DFT results

* B1 MgO, B_Mg–Al_Mg center, charge +2, Cs symmetry, local vibrational mode: the 3rd highest of 4, mostly of atoms other than the defect's B and Al: r²SCAN (remark: its lab check passed, but had no case like this) harmonic wavenumber 863 cm-1, harmonic wavenumber (78-site cell, one k-point) 861 cm-1, harmonic wavenumber (¹⁰B in place of ¹¹B at the defect's B) 866 cm-1